Compound; Case; Functional; Remark; Result
rocksalt PbTe; Pb-site Bi, 1 in 16; r²SCAN; doubtful: it includes the strain energy of another functional's geometry; substitutional energy 1.16 eV
2H-VS2; 2D sheet, 5 layers; LDA; -; magnetization M 0.20 μB per atom